Simulation summary

monoclinic V2IrPt8 in C2/m; r2SCAN meta-GGA; net magnetic moment μ 0.15 μ_B/atom
monoclinic WNi4Cu in C2/m; r2SCAN meta-GGA; net magnetic moment μ 0.10 μ_B/atom
ZrTiSi in I4/mmm; r2SCAN meta-GGA; net magnetic moment μ 0.00 μ_B/atom
cubic Rb2CdPuO6 in Fm-3m; r2SCAN meta-GGA; net magnetic moment μ 0.20 μ_B/atom